Calculated properties

HSE06+SOC gives p-type carriers in Ga₂Sr₃P₄ (C2/c, #15) a Seebeck coefficient at 900 K (doping 1e+18 per cm³) of 561 μV/K, a Seebeck coefficient at 900 K (doping 1e+19 per cm³) of 365 μV/K, a Seebeck coefficient at 900 K (doping 1e+20 per cm³) of 186 μV/K and a Seebeck coefficient at 900 K (doping 1e+21 per cm³) of 80 μV/K.

r²SCAN and r²SCAN+rVV10 predicts that BiMgSr₂Sb (Cmc2₁, #36) (remark: signs depend on the cell's orientation) has a Pockels coefficient (r23) of 1.38 pm/V, a Pockels coefficient (r42) of 0.79 pm/V, a Pockels coefficient (r51) of -0.58 pm/V, a Pockels coefficient (r33) of -0.56 pm/V and a Pockels coefficient (r13) of -0.04 pm/V.